DFT results

compound; symmetry; method; lowest zone-center optical phonon frequency (negative if imaginary) [cm^-1]
C1 Hf1 N1 V1; I-4m2; MACE-MPA-0 (machine-learned potential); -51.11